In3RuY2 in P6_3/mmc, (10-10)-oriented surface, 5.0 Å thick film
functional: DFT-LDA
remark: doubtful: it includes the strain energy of another functional's geometry
E_surf: 1.24 J m⁻²

OsLi2Cl6 in R-3, isolated sheet, 1 ML
functional: TM
electronic DOS in a window of about ±0.2 eV centered on the Fermi energy: 0.649 states/eV per atom
spin polarization near E_F: -100 %
maximum local spin moment: 1.479 μ_B